| Compound | Symmetry | Case | Method | Remark | Result |
|---|---|---|---|---|---|
| monoclinic P1 Ru1 S1(010) surface | P21/c | top layer PS, then 2 Ru | r2SCAN | - | perpendicular relaxation of the outermost sulfur atoms away from the slab's central plane 0.01 Å; perpendicular relaxation of the outermost phosphorus atoms away from the slab's central plane -0.07 Å |
| tetragonal scheelite lutetium niobate(001) surface | - | top layer 2 O, then LuNb | r2SCAN | - | perpendicular relaxation of the outermost oxygen atoms away from the slab's central plane -0.06 Å |
| HP2-silicon disulfide | - | P_Si, Wyckoff position 4e at (0.2, 0.13, 0.66) | r2SCAN with HSE06 band edges | - | unpaired-electron count n_unp at a net charge of +1 0.00; unpaired-electron count n_unp at a net charge of 0 1; unpaired-electron count n_unp at a net charge of -1 0.00 |
| Cr3C2 | Pnma | (001) surface, ending in Cr over Cr and C and, on the other side, ending in C over Cr and Cr | r2SCAN | - | mean E_surf 2.32 J m⁻²; half the trace of the mean surface stress tensor (tensile positive) 0.3 N/m |
| triclinic ordered Mn2Ga0.5Al0.5(010) surface | P-1 | top layer half a layer of Al, then Mn | r2SCAN | - | surface energy σ 1.81 J m⁻² |
| hexagonal Co6 Ge6 Hf1(10-10) surface | P6/mmm | top layer half a layer of Ge, then 4 Co and, on the other side, top layer half a layer of Ge, then HfCo2Ge2 | r2SCAN | - | mean E_surf 1.72 J m⁻²; half the trace of the mean surface stress tensor (tensile positive) 1.9 N/m |
| I-copper tungsten sulfide | - | F_S | HSE06 | - | (+/0) CTL above the VBM 1.20 eV; (+/0) CTL below the CBM 1.13 eV |
| monoclinic Ir1 Sb2 | P21/c | Te_Sb, 4e site at (0.16, 0.64, 0.32), most favorable growth conditions for the defect | r2SCAN with HSE06 band edges | further charges may be stable | defect formation energy at mid-gap 0.36 eV |
| monoclinic Ag1 Mo1 O6 P1 | P21/c | O_i | r2SCAN with HSE06 band edges | - | (2+/+) CTL above the VBM 0.64 eV; (2+/+) CTL below the CBM 2.71 eV; (+/0) CTL above the VBM 0.95 eV; (+/0) CTL below the CBM 2.40 eV; (0/2-) CTL above the VBM 2.15 eV; (0/2-) CTL below the CBM 1.21 eV |
| monoclinic As2 La1 P3 | P21/m | S_P, Wyckoff position 2e at (0.28, 0.25, 0.93) | r2SCAN with HSE06 band edges | - | (0/-) CTL above the VBM 0.02 eV; (0/-) CTL below the CBM 0.07 eV |
| monoclinic Ag2 Al2 S1 Te3(11-1) surface | C2 | top layer Ag, then Te, from the bulk band edges | r2SCAN+rVV10 | - | EA 3.93 eV |
| orthorhombic silicon diphosphide | Pbam | O_P, 4g (0.17, 0.3, 0) | DD-RSH-CAM | - | (+/0) CTL above the VBM 1.11 eV; (+/0) CTL below the CBM 0.83 eV; (0/-) CTL above the VBM 1.57 eV; (0/-) CTL below the CBM 0.37 eV |
| cubic ordered Ga0.75Al0.25N | P-43m | N_Ga, under the most favorable growth conditions for the defect | r2SCAN with HSE06 band edges | - | defect formation energy at mid-gap 8.97 eV |
| Ba2V2O7 | P-1 | (010) surface, ending in O over VO | r2SCAN | - | computed E_g,surf 3.56 eV |
| wurtzite-stannite Cu2CdSiSe4 | - | In_Cd | r2SCAN with HSE06 band edges | - | (+/0) CTL above the VBM 1.33 eV; (+/0) CTL below the CBM 0.23 eV; (0/-) CTL above the VBM 1.46 eV; (0/-) CTL below the CBM 0.11 eV |
| monoclinic ZnAs2 (zinc diarsenide) | P21/c | (001) slab, top layer ZnAs, then ZnAs and 2 As | r2SCAN | - | surface energy σ 0.59 J m⁻² |